GaSb–12% AlSb solid solution with 10^18.5 cm⁻³ Zn doping, grown at 700 °C (anion share 1) by VASP (PBEsol with hybrid band edges) → log10 of the free hole concentration p in cm⁻³ 18.50, decimal logarithm of the solubility in atoms per cubic centimetre 20.48, supersaturation of the dopant -0.886 eV